Q: What does DFT (PBEsol) give for substitutional Fe on the Ta site at the 1/2⟨111⟩ edge dislocation in Ta in No. 229 (b = 1/2⟨111⟩, line direction ⟨112⟩, slip plane (110), defect spacing of 8.0 Å along the line)?
A: The d$_{NN}$(Fe) at the dislocation core is 2.40 Å, the Löwdin charge on Fe at the dislocation core is 0.36 e, the lowest-energy site to core center distance is 1.3 Å and the excess Voronoi volume of the lowest-energy site, evaluated in the undecorated dislocation core is -3.2 %.